First-principles data

Li2PaWO6 (P-1) was studied in r2SCAN, where its N(E_F) equals 0.054 per eV per atom.
YNi4P2 (R-3m, #166) was studied in r2SCAN, where its first-neighbor distance r(Ni–P) equals 2.23 Å and its first-neighbor distance r(Y–P) equals 2.92 Å.